Calculated properties

[transition-state theory on HSE06-D3(BJ)//r2SCAN+rVV10] (101) surface of α-cristobalite SiO₂ with 4.9 single Si-OH groups per nm², reaction O-H* + Ru(PhEt)(Et-chd) → O-Ru(Et-chd)(PhEt·H)* (Ru(PhEt)(Et-chd) = (1-ethyl-1,4-cyclohexadiene)(ethylbenzene)ruthenium), 1.63 nm² cell, gas at 10 Pa (remark: r2SCAN+rVV10 missed its lab check on sticking probabilities; a lower path may exist; the product can fall back, so it assumes a further step that takes 1 s; with estimated vibrations): log10 of net reaction events per site per second at 150 °C, disregarding competing reactions = -14.9, log10 of net reaction events per site per second at 250 °C, disregarding competing reactions = -14.9, log10 of net reaction events per site per second at 350 °C, disregarding competing reactions = -15.0, log10 of net reaction events per site per second at 450 °C, disregarding competing reactions = -15.1
[transition-state theory on optB88-vdW//r2SCAN+rVV10] bare Ru(0001) slab, bis(cyclopentadienyl)dimethylhafnium adsorbed on a full inhibitor layer of trimethoxy(propyl)silane (bound by Si(nPr)(OMe)3 → SiC6H15O3* + ½ H2; 1.9 per nm²), 1.57 nm² cell, gas at 10 Pa (remark: not checked against measurements; with estimated vibrations): log10 of the equilibrium site occupancy (fraction of sites) by the intact molecule at 250 °C, neglecting reactions = -6.7
[transition-state theory on HSE06-D3(BJ)//r2SCAN+rVV10] amorphous HfO2 with 6.7 F per nm², reaction Ru(dmbd)(CO)3 → Ru(dmbd)(CO)2* + CO (Ru(dmbd)(CO)3 = tricarbonyl(2,3-dimethylbutadiene)ruthenium), 1.19 nm² cell, gas at 10 Pa (remark: not checked against measurements; one patch of a glass that a learned potential made; the slab has a lower form): Ea,des of the gaseous product at 250 °C (Arrhenius) = 0.38 eV, log10 of the desorption rate constant of the gaseous product in s⁻¹ at 250 °C = 12.0
[transition-state theory on rev-vdW-DF2//r2SCAN+rVV10] bare (100) face of TiN, reaction GaCl3 → GaCl2* + Cl* at a full inhibitor layer of butanethiol (bound by BuSH → C4H9S* + ½ H2; 5.6 per nm²), 1.78 nm² cell, gas at 10 Pa (remark: not checked against measurements; from a constrained structure, not a true saddle; other bonds change too; the inhibitors move aside, over an unknown barrier; the product can fall back, so it assumes a further step that takes 1 s; the reference layer relaxed to a lower form; the top may be a constrained point on the way into the layer; with estimated vibrations): log10 of net reaction events per site per second at 150 °C, disregarding competing reactions = -22.6, log10 of net reaction events per site per second at 250 °C, disregarding competing reactions = -20.7, log10 of net reaction events per site per second at 350 °C, disregarding competing reactions = -19.4
[transition-state theory on ωB97M-V//r2SCAN+rVV10] amorphous WO3 with 4.1 OH per nm² (a model of tungsten's native oxide), carrying the product of O-H* + MoOF4 → O-MoOF3* + HF, reaction MoOF3* + H2 → MoHF3(OH)*, 1.46 nm² cell, gas at 10 Pa (remark: not checked against measurements; from a constrained structure, not a true saddle; one patch of a glass that a learned potential made; the precursor's own reaction is doubtful; with estimated vibrations): lg(k/s⁻¹) for the reaction starting from the adsorbed state, 250 °C = -10.3
[transition-state theory on HSE06-D3(BJ)//r2SCAN+rVV10] amorphous Si3N4 with 4.3 NH2 and 4.3 NH per nm², carrying the product of N-H* + MoCp2H2 → N-MoH2(C5H5)* + CpH, H2 adsorbed, 1.16 nm² cell, gas at 10 Pa (remark: not checked against measurements; includes a rearrangement of the surface; one patch of a glass that a learned potential made; the slab has a lower form): log10 of the equilibrium site occupancy (fraction of sites) by the intact molecule at 250 °C, neglecting reactions = -9.6
[optB88-vdW//r2SCAN+rVV10] bare Cu(111) slab, reaction C7H5O2* → C7H5O* + O* at a full inhibitor layer of benzoic acid (bound by PhCOOH → C7H5O2* + ½ H2; 5.4 per nm²), 1.48 nm² cell (remark: r2SCAN+rVV10 missed its lab check on layers' densities and losses; other bonds change too; the products may lie far above their lowest places): energy change of reaction, with the products still adsorbed = 2.11 eV
[optB88-vdW//r2SCAN+rVV10] bare Mo(110) slab, reaction Mo(MeCp)(CO)2(NO) → O* + C8H7MoNO2* (Mo(MeCp)(CO)2(NO) = dicarbonyl(methylcyclopentadienyl)(nitrosyl)molybdenum) at a full inhibitor layer of aniline (bound by aniline → C6H6N* + ½ H2; 2.6 per nm²), 1.54 nm² cell (remark: not checked against measurements; other bonds change too; the inhibitors move aside, over an unknown barrier): transition-state energy relative to the separated reactants = -0.17 eV, barrier height measured from the adsorbed state = 0.67 eV, ΔETS = ETS(with inhibitor) − ETS(without inhibitor), best site on each surface = 5.81 eV